Calculated properties

1. Mo₂ZrSiC₄ (No. 156): r²SCAN formation energy 0.02 eV per atom